Simulation summary

A vacant Cs site (Va(Cs)) in Cs2O9P2U (Pmmn, no. 59) (Wyckoff 4f, x = 0.57, y = 0.25, z = 0.49) was studied in r2SCAN with HSE06 band edges (remark: further charges may be stable), where its unpaired-spin count for q = 0 equals 1 and its unpaired-spin count for q = -1 equals 0.00.
Within r2SCAN+rVV10, K3NbS4(010) (Pnma, no. 62) (K termination above S, from the bulk band edges) is found to have an IP of 4.49 eV.
Sr vacancy in Sr2NF (Fd-3m) was studied in HSE06 hybrid DFT (remark: further charges may be stable), where its (+4/+3) thermodynamic transition level above the valence band edge equals 0.58 eV, its (+4/+3) thermodynamic transition level below the conduction band edge equals 1.87 eV, its (+3/+1) thermodynamic transition level above the valence band edge equals 0.93 eV, its (+3/+1) thermodynamic transition level below the conduction band edge equals 1.52 eV, its (+1/-2) thermodynamic transition level above the valence band edge equals 1.26 eV and its (+1/-2) thermodynamic transition level below the conduction band edge equals 1.19 eV.
Within r2SCAN+rVV10, a self-trapped hole (STH) in Pt3Rb2S4 (Fmmm, no. 69) is found to have a polaron binding energy of 0.04 eV, an Et − Ev of 0.34 eV, a lattice distortion energy of 0.30 eV and a hopping barrier of 0.04 eV.